Simulation summary

compound, symmetry, system, functional, remark, substitutional energy [eV]
tetragonal GaPd2LaMg, "I-4m2, tetragonal", "point defect Ca_La, 1 in 5", r2SCAN+SOC, doubtful: it includes the strain energy of another functional's geometry, 0.42